compound; space group; functional; remark; result; expt.
orthorhombic silver sesquioxide; No. 43; HSE06; -; "electronic permittivity 8.76; refractive index 2.96; birefringence 0.830; reflectance below the gap 0.245; electronic polarisability 10.8 Å³ per formula unit"; -
orthorhombic In3AsSe3; No. 31; r2SCAN and r2SCAN+rVV10; -; "electronic permittivity 7.93; ionic permittivity 4.43; refractive index 2.82; birefringence 0.062; reflectance below the gap 0.227; electronic polarisability 34.0 Å³ per formula unit"; -
Sr4NiO6; R-3c; HSE06; -; "electronic permittivity 4.42; refractive index 2.10; birefringence 0.043; reflectance below the gap 0.126; electronic polarisability 19.9 Å³ per formula unit"; -
triclinic BaAgF5; No. 2; r2SCAN; -; "electronic permittivity 2.95; ionic permittivity 6.16; refractive index 1.72; birefringence 0.280; reflectance below the gap 0.070; electronic polarisability 10.0 Å³ per formula unit"; -
monoclinic Ba2Ag(PO4)2; No. 12; HSE06; -; "electronic permittivity 3.05; refractive index 1.75; birefringence 0.273; reflectance below the gap 0.074; electronic polarisability 21.1 Å³ per formula unit"; -
triclinic AgCu2SiF8; No. 2; HSE06; -; "electronic permittivity 3.50; refractive index 1.87; birefringence 0.840; reflectance below the gap 0.092; electronic polarisability 16.0 Å³ per formula unit"; -
herbertsmithite (Cu3Zn(OH)6Cl2); -; r2SCAN and HSE06; -; "electronic permittivity 3.22; ionic permittivity 3.84; refractive index 1.79; birefringence 0.023; reflectance below the gap 0.081; electronic polarisability 19.2 Å³ per formula unit"; -
MgFe2O4; Cmcm; HSE06; -; "electronic permittivity 5.12; refractive index 2.26; birefringence 0.047; reflectance below the gap 0.150; electronic polarisability 9.44 Å³ per formula unit"; MgFe2O4 (spinel, Fd-3m): refractive index 2.35 (at 589 nm)
Sr2CuCrO3S; P4/nmm; HSE06; -; "electronic permittivity 4.87; refractive index 2.21; birefringence 0.058; reflectance below the gap 0.142; electronic polarisability 15.7 Å³ per formula unit"; -
lithium gallosilicate bromide sodalite (Li4Ga3Si3O12Br); -; r2SCAN; -; "electronic permittivity 2.57; ionic permittivity 2.80; refractive index 1.60; birefringence 0.000; reflectance below the gap 0.054; electronic polarisability 25.6 Å³ per formula unit"; -
monoclinic InV2O6; No. 5; HSE06; -; "electronic permittivity 5.97; refractive index 2.44; birefringence 0.477; reflectance below the gap 0.176; electronic polarisability 14.5 Å³ per formula unit"; -
orthorhombic MgCd2S3; No. 44; HSE06; -; "electronic permittivity 4.61; refractive index 2.15; birefringence 0.007; reflectance below the gap 0.133; electronic polarisability 19.1 Å³ per formula unit"; -
LiCrMo2O8; P-1; r2SCAN+U and HSE06; -; "electronic permittivity 3.77; ionic permittivity 5.26; refractive index 1.94; birefringence 0.062; reflectance below the gap 0.102; electronic polarisability 17.9 Å³ per formula unit"; -
monoclinic MnSbSe2I; No. 12; r2SCAN+rVV10 and HSE06; -; "electronic permittivity 9.20; ionic permittivity 20.8; refractive index 3.03; birefringence 0.562; reflectance below the gap 0.254; electronic polarisability 23.6 Å³ per formula unit"; -
tetragonal La2HfN2Te2; No. 139; HSE06; -; "electronic permittivity 9.29; refractive index 3.05; birefringence 0.059; reflectance below the gap 0.256; electronic polarisability 28.1 Å³ per formula unit"; -
La2ZnIrO6; P21/c; PBEsol+U; -; "electronic permittivity 7.65; ionic permittivity 16.5; refractive index 2.77; birefringence 0.248; reflectance below the gap 0.220; electronic polarisability 20.4 Å³ per formula unit"; -
orthorhombic AuInS2; No. 72; r2SCAN and r2SCAN+rVV10; -; "electronic permittivity 6.46; ionic permittivity 2.07; refractive index 2.54; birefringence 0.360; reflectance below the gap 0.189; electronic polarisability 14.7 Å³ per formula unit"; -
tetragonal MgHg2CdSe4; No. 121; r2SCAN and r2SCAN+rVV10; -; "electronic permittivity 7.71; ionic permittivity 7.42; refractive index 2.78; birefringence 0.066; reflectance below the gap 0.221; electronic polarisability 37.0 Å³ per formula unit"; -
SrLaMnSbO6; Pc; HSE06; -; "electronic permittivity 4.02; refractive index 2.01; birefringence 0.018; reflectance below the gap 0.112; electronic polarisability 15.9 Å³ per formula unit"; -
wolframite-type manganese(II) molybdate; -; r2SCAN+U and HSE06; -; "electronic permittivity 5.53; ionic permittivity 11.2; refractive index 2.35; birefringence 0.223; reflectance below the gap 0.162; electronic polarisability 9.85 Å³ per formula unit"; MnMoO4 (C2/m): refractive index 2.11 (mean index, strongly birefringent)
SrLaAgSeS2; Cmcm; HSE06; -; "electronic permittivity 5.59; refractive index 2.36; birefringence 0.153; reflectance below the gap 0.164; electronic polarisability 22.4 Å³ per formula unit"; -
BaSb2Xe5F22; Fmmm; r2SCAN; -; "electronic permittivity 2.25; ionic permittivity 3.49; refractive index 1.50; birefringence 0.115; reflectance below the gap 0.040; electronic polarisability 40.7 Å³ per formula unit"; -
triclinic Pb4Zr2Ta2O13; No. 1; HSE06; -; "electronic permittivity 5.10; refractive index 2.26; birefringence 0.034; reflectance below the gap 0.149; electronic polarisability 42.9 Å³ per formula unit"; -
monoclinic palladium difluoride; No. 14; r2SCAN and r2SCAN+rVV10; -; "electronic permittivity 5.10; ionic permittivity 0.90; refractive index 2.26; birefringence 0.574; reflectance below the gap 0.149; electronic polarisability 5.55 Å³ per formula unit"; -
CaAg(CO3)2; C2/c; HSE06; -; "electronic permittivity 5.01; refractive index 2.24; birefringence 1.169; reflectance below the gap 0.146; electronic polarisability 16.8 Å³ per formula unit"; -
tetragonal Mg4MnSe5; No. 82; r2SCAN+rVV10 and HSE06; -; "electronic permittivity 4.44; ionic permittivity 2.38; refractive index 2.11; birefringence 0.000; reflectance below the gap 0.127; electronic polarisability 32.9 Å³ per formula unit"; -
rhombohedral Ag3MoO3F3; No. 146; HSE06; -; "electronic permittivity 3.83; refractive index 1.96; birefringence 0.214; reflectance below the gap 0.105; electronic polarisability 16.1 Å³ per formula unit"; -
CaTaF7; P21/m; HSE06; -; "electronic permittivity 2.36; refractive index 1.53; birefringence 0.026; reflectance below the gap 0.045; electronic polarisability 8.07 Å³ per formula unit"; -
tetragonal GdBi2O4Br; No. 123; HSE06; -; "electronic permittivity 5.19; refractive index 2.28; birefringence 0.164; reflectance below the gap 0.152; electronic polarisability 19.7 Å³ per formula unit"; -
monoclinic lanthanum dititanate; No. 12; r2SCAN; -; "electronic permittivity 3.86; ionic permittivity 8.55; refractive index 1.96; birefringence 0.046; reflectance below the gap 0.106; electronic polarisability 21.1 Å³ per formula unit"; -
NaMnCl3; R-3; r2SCAN+U and HSE06; -; "electronic permittivity 2.79; ionic permittivity 3.93; refractive index 1.67; birefringence 0.038; reflectance below the gap 0.063; electronic polarisability 10.5 Å³ per formula unit"; -
hexagonal CaMg2(SO4)3; No. 176; r2SCAN; has imaginary modes; "electronic permittivity 2.44; refractive index 1.56; birefringence 0.007; reflectance below the gap 0.048; electronic polarisability 17.2 Å³ per formula unit; highest polar longitudinal frequency 1295 cm-1"; -